Simulation summary

CsBe4P3 (P4/mmm) | perturbation theory (r2SCAN) | electronic dielectric constant supplied to AMSET: 7.4
ZnBeO2 (I-42d) | DFT-r2SCAN | phononic thermal conductivity κph parallel to the crystallographic a axis at 300 K from the BTE at the r2SCAN level: 28.20 W m-1 K-1 | component of the lattice thermal conductivity tensor along b at 300 K (DFT-r2SCAN, BTE): 28.20 W m-1 K-1 | c-axis phonon thermal conductivity κph at T = 300 K (Boltzmann transport equation, r²SCAN meta-GGA): 23.46 W m-1 K-1 | r2SCAN BTE mean free path Λ50 at 50% thermal conductivity accumulation at 300 K: 155.0 nm | κL (avg., isotopically pure, 300 K, r2SCAN-BTE): 28.17 W m-1 K-1 | four-phonon scattering rate of heat-carrying phonons normalized to their total rate at 300 K (Boltzmann equation, r2SCAN functional): 4.4 %
Ga2TeSe2 (I41md), (100) surface | r2SCAN+rVV10 | γ_surf: 0.61 J/m2
Tl2MnSnTe4 (I-42m) | PBEsol+U, on the structure from r2SCAN, of the electrons alone, at long wavelengths | real part of the refractive index: 3.600 | birefringence magnitude: 0.097
ZnInAlSe4 (I-4) | DFT-r2SCAN | shear modulus μ: 22 GPa | elastic modulus: 56 GPa
ordered InSb0.75P0.25 (P-43m), (111) surface | r2SCAN+rVV10 (remark: may be polar) | γ_surf: 0.71 J/m2
CdAl4P4Se (R3m) | r2SCANh | calculated bandgap energy: 2.37 eV
Ge3TeSe2 (P3m1) | r2SCAN's bands fitted to HSE06's (with spin-orbit coupling) | band-gap energy of the bands employed, from HSE06 with spin-orbit coupling (SOC): 0.55 eV